AgZnGaTe₃(112) surface (Cm) / r2SCAN meta-GGA / surface energy γ 0.3 J m-2
Ca4Al6O13 (I-43m), (110) surface / r2SCAN meta-GGA / surface energy γ 1.4 J m-2
Lu₂Pt (Pnma) / r²SCAN+rVV10 / calculated VBM–CBM gap 0.0 eV
MnPd₆Bi (Fm3̄m) / r2SCAN meta-GGA / V/N 16 Å3/atom
Ca₃Zr₂O₇ (Cmcm) / r2SCAN meta-GGA / enthalpy of formation -3.5 eV/atom
CuCd2GaTe4 (I-42m) / an optimally tuned hybrid (PBE-based) / SR exact-exchange weight from optimal tuning 32.4 % / spread of the Wannier function used for tuning 3.59 Å²
Ta2W5 (R-3m), (10-14) surface / r2SCAN meta-GGA / surface energy γ 3.6 J m-2
HgZn2Se3 (Cc) / r2SCAN meta-GGA / modulus of rigidity 23 GPa / Young's modulus 62 GPa